Q: What does optB88-vdW//rev-vdW-DF2 give for H2 adsorbed on Ru(0001) precovered with 11.8 O per nm² (1.02 nm² cell) (remark: the same calculation in rev-vdW-DF2 missed its lab check on clean surfaces; a stray imaginary mode, so a lower structure may lie near; it may split as it lands; it binds differently on the clean surface)?
A: The change in adsorption energy relative to the clean surface (positive = weaker binding) is 0.35 eV.

Task: estimate the r2SCAN+rVV10//rev-vdW-DF2 result for atomic O adsorbed on Ir(111) precovered with 1.9 (MeCp) per nm² (1.61 nm² cell) (remark: the same calculation in rev-vdW-DF2 missed its lab check on clean surfaces; the clean surface's cell may differ in width).
Answer: change in adsorption energy relative to the clean surface (positive = weaker binding) -0.06 eV

Task: estimate the r2SCAN+rVV10//rev-vdW-DF2 result for MoCl4 adsorbed on Mo(110) with an B precoverage of 23.2 nm⁻² (1.12 nm² cell) (remark: the same calculation in rev-vdW-DF2 missed its lab check on clean surfaces; an adsorbed state may be short-lived; it may split as it lands).
Answer: change in adsorption energy relative to the clean surface (positive = weaker binding) 2.27 eV

Task: estimate the r2SCAN+rVV10//rev-vdW-DF2 result for O2 on CO-precovered Rh(111) (6.0 CO/nm²) (1.01 nm² cell) (remark: the same calculation in rev-vdW-DF2 missed its lab check on clean surfaces; an adsorbed state may be short-lived; the slab's lower magnetic state isn't used).
Answer: change in adsorption energy relative to the clean surface (positive = weaker binding) 0.22 eV

Task: estimate the r2SCAN+rVV10//rev-vdW-DF2 result for Ni(CO)4 adsorbed on (110)-oriented, Al/Ni-terminated NiAl after prior adsorption of 2.1 C2H5 per nm² (0.94 nm² cell) (remark: the same calculation in rev-vdW-DF2 missed its lab check on clean surfaces; an adsorbed state may be short-lived; it binds differently on the clean surface).
Answer: change in adsorption energy relative to the clean surface (positive = weaker binding) -1.44 eV